Computed values

Formula; Case; Theory; Remark; Result
amorphous In-Zn mixed oxide with a molar In-to-Zn ratio of 1:5; "Zn atom (bonded to 5 O; 3.84 Å from the defect) at an O vacancy holding two H (charge +2; as one H on metal and a hydroxyl; the missing O was bonded to 1 In and 3 Zn; nearest metals Zn at 1.9 Å, Zn at 2.2 Å, In at 2.3 Å, Zn at 2.8 Å and Zn at 3.1 Å)"; r²SCAN; "such values missed their lab check; a learned potential made the glass"; "zinc-67 quadrupolar coupling C_Q 23.5 MHz; η (EFG) 0.17"
InGaZnO₄ in a low-density amorphous state at 5.24 g/cm³; "Zn atom (bonded to 5 O; to 4 O without the defect; 3.79 Å from the defect) at an O vacancy (charge +2; the missing O was bonded to 1 In, 2 Ga and 1 Zn; nearest metals Ga at 1.9 Å, Ga at 2.0 Å, Zn at 2.1 Å, In at 2.5 Å and Zn at 3.7 Å)"; HSE06 on r2SCAN geometries; "such values missed their lab check; a learned potential made the glass; includes a lasting rearrangement of the glass"; zinc-67 quadrupolar coupling C_Q -28.7 MHz
In-Ga-Zn oxide (amorphous, 1:1:4 metal atomic ratio); "Zn atom (bonded to 5 O; 3.78 Å from the defect) at an O vacancy holding one H (charge -1; as H on metal; the missing O was bonded to 1 In and 3 Zn; nearest metals Zn at 1.6 Å, Zn at 1.8 Å, In at 2.0 Å, Zn at 2.1 Å and Zn at 3.5 Å)"; LAK on r2SCAN geometries; "such values missed their lab check; a learned potential made the glass; it may ionize in a larger cell; metals trap two of the electrons, and in HSE06 such forms are almost never as stable as charge +1"; zinc-67 quadrupolar coupling C_Q 31.8 MHz
In-Ga-Zn oxide (amorphous, 1:3:2 metal atomic ratio); "Zn atom (neighbours O at 1.90, 2.01, 2.08 and 2.20 Å; nearest metal Zn at 3.04 Å; 3.81 Å from the defect) at an O vacancy (charge +2; the missing O was bonded to 3 Ga; nearest metals Ga at 1.7 Å, Ga at 1.9 Å, Zn at 3.1 Å, Zn at 3.3 Å and Ga at 3.4 Å)"; r²SCAN; "such values missed their lab check; a learned potential made the glass; includes a lasting rearrangement of the glass"; "zinc-67 quadrupolar coupling C_Q 40.0 MHz; η (EFG) 0.35"
amorphous In-Zn mixed oxide with a molar In-to-Zn ratio of 1:2; "Zn atom (bonded to 5 O; 2.85 Å from the defect) at an O vacancy holding one H (charge -1; as H on metal; the missing O was bonded to 4 In; nearest metals In at 1.9 Å, In at 2.2 Å, In at 2.3 Å, In at 2.7 Å and Zn at 2.9 Å)"; LAK on r2SCAN geometries; "such values missed their lab check; a learned potential made the glass; it may ionize in a larger cell; metals trap two of the electrons, and in HSE06 such forms are almost never as stable as charge +1"; zinc-67 quadrupolar coupling C_Q 13.9 MHz
amorphous In-Ga-Zn oxide (In:Ga:Zn = 5:1:6); "Zn atom (bonded to 4 O; 3.87 Å from the defect) at an O vacancy (charge 0; the missing O was bonded to 3 In and 1 Zn; nearest metals In at 1.5 Å, Zn at 1.8 Å, In at 2.3 Å, In at 2.9 Å and Zn at 3.3 Å)"; HSE06 on r2SCAN geometries; "such values missed their lab check; a learned potential made the glass"; zinc-67 quadrupolar coupling C_Q -13.1 MHz
In-Ga-Zn oxide (amorphous, 1:1:2 metal atomic ratio); "Zn atom (bonded to 4 O; 2.29 Å from the defect) at interstitial H (charge +1; as a hydroxyl; nearest metals Zn at 2.3 Å, Ga at 2.4 Å, Ga at 2.7 Å, Zn at 2.9 Å and Zn at 3.1 Å)"; LAK on r2SCAN geometries; "such values missed their lab check; a learned potential made the glass; includes a lasting rearrangement of the glass"; zinc-67 quadrupolar coupling C_Q -17.5 MHz
amorphous In-Zn mixed oxide with a molar In-to-Zn ratio of 1:1; "Zn atom (bonded to 4 O; 3.52 Å from the defect) at interstitial H (charge +1; as a hydroxyl; nearest metals In at 2.3 Å, Zn at 2.5 Å, In at 2.6 Å, In at 2.6 Å and In at 2.9 Å)"; HSE06 on r2SCAN geometries; "such values missed their lab check; a learned potential made the glass"; zinc-67 quadrupolar coupling C_Q 18.0 MHz
amorphous In-Ga-Zn oxide (In:Ga:Zn = 1:3:6); "Zn atom (bonded to 4 O; to 3 O without the defect; 3.98 Å from the defect) at an O vacancy (charge 0; the missing O was bonded to 1 Ga and 3 Zn; nearest metals Zn at 1.4 Å, Zn at 1.6 Å, Zn at 2.0 Å, Ga at 2.5 Å and Zn at 2.9 Å)"; r²SCAN; "such values missed their lab check; a learned potential made the glass"; "zinc-67 quadrupolar coupling C_Q 40.6 MHz; η (EFG) 0.14"
amorphous Ga-Zn mixed oxide with a molar Ga-to-Zn ratio of 1:2; "Zn atom (bonded to 4 O; 3.54 Å from the defect) at interstitial H (charge +1; as a hydroxyl; nearest metals Zn at 2.3 Å, Ga at 2.4 Å, Ga at 2.8 Å, Zn at 3.0 Å and Zn at 3.1 Å)"; LAK on r2SCAN geometries; "such values missed their lab check; a learned potential made the glass; includes a lasting rearrangement of the glass"; zinc-67 quadrupolar coupling C_Q -4.9 MHz
In-Ga-Zn oxide (amorphous, 2:1:3 metal atomic ratio); "Zn atom (bonded to 4 O; 2.53 Å from the defect) at interstitial H (charge -1; as a hydroxyl; nearest metals Ga at 2.4 Å, Zn at 2.5 Å, Zn at 2.5 Å, In at 2.5 Å and Zn at 2.6 Å)"; HSE06 on r2SCAN geometries; "such values missed their lab check; a learned potential made the glass; it may ionize in a larger cell; metals trap two of the electrons, and in HSE06 such forms are almost never as stable as charge +1; includes a lasting rearrangement of the glass"; zinc-67 quadrupolar coupling C_Q 28.5 MHz
amorphous In-Ga-Zn oxide (In:Ga:Zn = 2:1:1); Zn atom (bonded to 5 O at 1.98 to 2.26 Å), defect-free, quenched sample 4; r2SCAN with semicore states; "such values missed their lab check; a learned potential made the glass"; zinc-67 quadrupolar coupling C_Q -14.1 MHz
In-Ga-Zn oxide (amorphous, 3:1:2 metal atomic ratio); "Zn atom (bonded to 4 O; 3.58 Å from the defect) at an O vacancy (charge +2; the missing O was bonded to 1 In and 2 Zn; nearest metals Zn at 2.2 Å, In at 2.6 Å, Zn at 2.9 Å, Zn at 3.2 Å and In at 3.2 Å)"; r²SCAN; "such values missed their lab check; a learned potential made the glass"; "zinc-67 quadrupolar coupling C_Q 19.9 MHz; η (EFG) 0.86"
In-Ga-Zn oxide (amorphous, 3:1:1 metal atomic ratio); "Zn atom (bonded to 4 O; 2.98 Å from the defect) at an O vacancy holding one H (charge -1; as H on metal; the missing O was bonded to 2 In and 1 Zn; nearest metals In at 1.6 Å, In at 2.1 Å, In at 2.2 Å, Zn at 2.6 Å and Zn at 3.1 Å)"; r²SCAN; "such values missed their lab check; a learned potential made the glass; it may ionize in a larger cell; metals trap two of the electrons, and in HSE06 such forms are almost never as stable as charge +1"; "zinc-67 quadrupolar coupling C_Q 20.8 MHz; η (EFG) 0.89"
amorphous Ga-Zn mixed oxide with a molar Ga-to-Zn ratio of 1:5; "Zn atom (bonded to 3 O; to 4 O without the defect; 2.80 Å from the defect) at an O vacancy (charge +2; the missing O was bonded to 4 Zn; nearest metals Zn at 2.3 Å, Zn at 2.7 Å, Zn at 2.8 Å, Zn at 3.4 Å and Zn at 3.7 Å)"; LAK on r2SCAN geometries; "such values missed their lab check; a learned potential made the glass"; zinc-67 quadrupolar coupling C_Q 43.7 MHz
amorphous In-Zn oxide (In:Zn = 1:3); "Zn atom (bonded to 4 O; 2.60 Å from the defect) at interstitial H (charge -1; as H on metal; nearest metals Zn at 1.7 Å, Zn at 1.7 Å, Zn at 2.6 Å, Zn at 2.6 Å and Zn at 2.7 Å)"; LAK on r2SCAN geometries; "such values missed their lab check; a learned potential made the glass; usually not the lowest form at this charge; the sign means little, as η is near 1"; zinc-67 quadrupolar coupling C_Q 19.4 MHz
In-Ga-Zn oxide (amorphous, 2:1:2 metal atomic ratio); "Zn atom (with a share of the trapped electrons; neighbours O at 1.96, 1.99 and 2.08 Å; nearest metal Zn at 2.46 Å; 2.44 Å from the defect) at interstitial H (charge -1; as a hydroxyl; nearest metals Ga at 2.4 Å, Zn at 2.4 Å, Zn at 2.6 Å, Zn at 2.7 Å and Zn at 2.9 Å)"; LAK on r2SCAN geometries; "such values missed their lab check; a learned potential made the glass; metals trap two of the electrons, and in HSE06 such forms are almost never as stable as charge +1; includes a lasting rearrangement of the glass"; "zinc-67 quadrupolar coupling C_Q 25.0 MHz; η (EFG) 0.06"
In-Ga-Zn oxide (amorphous, 5:1:3 metal atomic ratio); "Zn atom (bonded to 4 O; to 5 O without the defect; 2.51 Å from the defect) at an O vacancy (charge +2; the missing O was bonded to 2 In, 1 Ga and 1 Zn; nearest metals In at 2.3 Å, In at 2.3 Å, Zn at 2.5 Å, Ga at 2.9 Å and In at 3.3 Å)"; HSE06 on r2SCAN geometries; "such values missed their lab check; a learned potential made the glass; the structure isn't a minimum in HSE06; includes a lasting rearrangement of the glass"; zinc-67 quadrupolar coupling C_Q 44.5 MHz
amorphous Ga-Zn mixed oxide with a molar Ga-to-Zn ratio of 2:1; "Zn atom (bonded to 5 O; 3.44 Å from the defect) at an O vacancy holding one H (charge -1; as H on metal; the missing O was bonded to 3 Ga; nearest metals Ga at 1.8 Å, Ga at 2.4 Å, Ga at 2.5 Å, Ga at 2.6 Å and Zn at 3.0 Å)"; r²SCAN; "such values missed their lab check; a learned potential made the glass; metals trap two of the electrons, and in HSE06 such forms are almost never as stable as charge +1"; "zinc-67 quadrupolar coupling C_Q 27.6 MHz; η (EFG) 0.10"